DFT results

With PBE0-D3(BJ), we obtain for the gas-phase reaction PdCl2 → PdCl + Cl (remark: spin-orbit coupling is treated only roughly) a d_reactant(Pd-Cl), leaving ligand of 2.206 angstrom, a total Wiberg-Mayer bond order to the leaving ligand of 0.74, a relaxed bond force constant k_relaxed for the bond that dissociates of 236 N/m, a QTAIM charge of the leaving ligand in the reactant of -0.40 e and an electronic dissociation energy to frozen fragments of 231 kJ/mol.